Computed values

We ran HSE06 on a (311)-oriented surface of cuprite copper(I) oxide (7.6 Å film) and found that its E_vac − E_CBM is 4.97 eV. Experiment gives Cu2O (Pn-3m) an electron affinity of 3.1 eV (approximate value). When a neutral tin antisite on the silicon site (SnSi) (next to 2 C and 2 Ge) in SnSi7C2Ge6 (Imm2) (32-atom cell) is calculated with GFN1-xTB (tight binding), the N(E) within ~0.4 eV of EF is 0.316 states/eV per atom. We ran r²SCAN on mercury-site gallium (GaHg) in mercury(II) tungstate (HgWO4) (C2/c) (1 in 4) and found that its lattice constant a is 11.45 Å, its lattice parameter b is 5.976 Å, its c is 5.094 Å, its average distance from the dopant site to its 2 nearest neighbors is 1.923 Å and its ΔV_atom/V_atom is -4.672 %. When the (100) surface of BaCuCrAs2 (I-4m2) (4.1 Å film) is calculated with HSE06 (remark: doubtful: it includes the strain energy of another functional's geometry), the specific surface energy is 0.66 J/m2.